Computed values

According to r2SCAN meta-GGA, an O atom (bonded to 3 In and 1 Ga; 3.34 Å from the defect) at interstitial H (charge +1; as a hydroxyl; nearest metals Ga at 2.5 Å, Ga at 2.6 Å, Ga at 2.7 Å, In at 2.8 Å and Zn at 2.8 Å) in amorphous InGaZnO₄ quenched at 270 K/ps (remark: such values missed their lab check; a learned potential made the glass) has a ¹⁷O NMR quadrupolar coupling parameter C_Q of 1.69 MHz and an electric-field-gradient (EFG) asymmetry η of 0.89.